DFT results

HSE06 predicts that the (100) surface of SrS3 (P-421m) (10.0 Å film) has a γ_surf of 0.35 J/m2.

PBEsol predicts that the (11-20) surface of NaSe (P63/mmc) (7.0 Å film) has a conduction band minimum below the vacuum level of 3.50 eV.

PBEsol+D3(BJ) predicts that the point defect Se_I in CaCl2Cs2I2 (No. 139) (1 in 10) (remark: doubtful: it includes the strain energy of another functional's geometry) has a substitution energy E_sub of 3.04 eV.

SevenNet-0 (machine-learned potential) predicts that Co2PrSi2 (No. 139) has a V/N of 15.8 Å³ per atom.

LDA predicts that a (10-11)-oriented surface of CrV4 (No. 166) (10.3 Å film) has a work function φ of 3.92 eV.

PBEsol gives a (0 0 1)-oriented surface of CuNbSn (No. 62) (11.8 Å film) a mean density of states in a window of roughly ±0.2 eV centred on EF of 0.554 states/eV per atom.

r2SCAN predicts that HfZr2Ga2 (P4/mbm) has a mean density of states in a window of roughly ±0.4 eV centred on EF of 0.966 states/eV per atom.

PBEsol gives La2O7Ti2 (No. 12) a VRH shear modulus G of 25.36 GPa, a VRH Young's modulus of 69.81 GPa, a Poisson's ratio νH in the Hill approximation of 0.376, a polycrystalline longitudinal sound velocity of 5.323 km s⁻¹ and an aggregate shear-wave velocity VS of 2.370 km s⁻¹.

HSE06 predicts that LiPbRhTi (No. 216) has a strong-absorption edge at α = 10 × 10⁴ cm⁻¹ of 1.954 eV, a R(589 nm) of 57.05 %, a refractive index at 589 nm of 6.597, an extinction coefficient at 589 nm of 1.932, a refractive index at 193 nm of 1.511 and an extinction coefficient at 193 nm of 2.369.

r²SCAN+rVV10 predicts that the (110) surface of CoPtCuAl5 (P4mm) (6.0 Å film) (remark: doubtful) has a work function φ of 4.70 eV.

PET-OMat-S+D3(BJ) (machine-learned potential) gives a two-dimensional (2D) nanosheet of AsCdISr (No. 166) (1 layer) an energy of cleavage of 0.21 J/m2.

mTASK predicts that I2PSbZn2 (No. 6) has a strong-absorption edge at α = 10 × 10⁴ cm⁻¹ of 3.137 eV, a R(589 nm) of 19.09 %, a refractive index at 589 nm of 2.551, an extinction coefficient at 589 nm of 0.025, a refractive index at 193 nm of 2.053 and an extinction coefficient at 193 nm of 1.612.

r2SCAN gives the neutral point defect V_Co (14-fold site) in Co3Fe2Pt (No. 164) (36-atom cell) an average outward displacement of the defect's nearest neighbors of -0.022 Å and a largest host-atom relaxation distance of 0.124 Å.

HSE06 gives the point defect P_N (5-fold site) in Ge2Li4N6Sr3 (No. 12) (1 in 18) a calculated widest band gap in the vicinity of the Fermi level of 3.178 eV and a calculated E_LUMO − E_HOMO of 3.178 eV.

HSE06 gives a (1 0 0)-oriented surface of Li3O4U (No. 139) (11.1 Å film) a magnetic moment per atom of 0.12 μB per atom.

EAM (force field) predicts that Au8TaZr (No. 65) (remark: doubtful: it relaxed to a cell whose proportions differ from the given one's by over 8%) has a V/N of 18.1 Å³ per atom.